## K2NbBr2Cl4 (#12)
r2SCAN+rVV10 results
effective mass of electrons: 2.40 m₀

## MnThI6 (#162)
r2SCAN+U+rVV10 results
effective mass of electrons: 3.70 m₀

## RbGeBr2Cl (#123)
r2SCAN+rVV10 results
effective mass of electrons: 0.19 m₀

## beta-KrF2 (#136)
r2SCAN+rVV10 results
effective mass of electrons: 1.20 m₀

## Ba2PtTiO6 (#225)
r2SCAN results
effective mass of electrons: 0.41 m₀

## CsUPuO6 (#74)
r2SCAN results
effective mass of electrons: 34.00 m₀

## CaHf(PO4)2 (C2/m)
r2SCAN results
effective mass of electrons: 1.50 m₀

## C11H9ClN2O4 (#2)
r2SCAN+rVV10 results
effective mass of electrons: 18.00 m₀

## C30H22N2O2S4 (#2)
r2SCAN+rVV10 results
effective mass of electrons: 21.00 m₀

## C13H8F2O (#15)
r2SCAN+rVV10 results
effective mass of electrons: 7.20 m₀

## tetragonal BaBi4Ti4O15
r2SCAN results
effective mass of electrons: 1.00 m₀

## Ce2US5 (#62)
r2SCAN results
effective mass of electrons: 0.86 m₀

## BiCr3(BO3)4 (#155)
r2SCAN+U results
effective mass of electrons: 3.40 m₀

## Zr2Pd2GaSb (I-42d)
r2SCAN results
effective mass of electrons: 0.68 m₀

## Li3Tl3VCl8 (#166)
r2SCAN+U+rVV10 results
effective mass of electrons: 0.44 m₀

## RbBaMnO4 (#62)
r2SCAN+U results
effective mass of electrons: 3.80 m₀

## LiCaCrF6 (P312)
r2SCAN+U results
effective mass of electrons: 12.00 m₀

## Rb2KAlF6 (#225)
r2SCAN results
effective mass of electrons: 0.51 m₀

## Rb3KTl2Cl6 (C2/m)
r2SCAN+rVV10 results
effective mass of electrons: 0.65 m₀

## Ba2Zn2O2TeSe (P3m1)
r2SCAN results
effective mass of electrons: 0.26 m₀

## CaTeO3 (#4)
r2SCAN results
effective mass of electrons: 2.20 m₀

## Na2BaOS (#63)
r2SCAN results
effective mass of electrons: 0.45 m₀

## RbLaSe4 (#125)
r2SCAN+rVV10 results
effective mass of electrons: 0.54 m₀

## Cs3Ba2NpS6 (#12)
r2SCAN+rVV10 results
effective mass of electrons: 6.80 m₀

## Na2AuTeI6 (#1)
r2SCAN+rVV10 results
effective mass of electrons: 2.50 m₀

## InCrSnCl6 (#149)
r2SCAN+U+rVV10 results
effective mass of electrons: 3.60 m₀

## Rb3Sr2NpTe6 (#12)
r2SCAN+rVV10 results
effective mass of electrons: 2.00 m₀

## C5H11NO2S (#15)
r2SCAN+rVV10 results
effective mass of electrons: 1.80 m₀

## C18H10Cl2N2O4 (#14)
r2SCAN+rVV10 results
effective mass of electrons: 6.00 m₀

## double perovskite LiLa2IrO6
r2SCAN results
effective mass of electrons: 5.60 m₀

## Mn2ZrO6 (#12)
r2SCAN+U results
effective mass of electrons: 0.90 m₀

## PdPtS4 (#12)
r2SCAN+rVV10 results
effective mass of electrons: 0.55 m₀